Computed values

When CsCuCl2 (space group Pa-3) is calculated with r2SCAN+rVV10, the atomic volume is 36.5 Å^3/atom.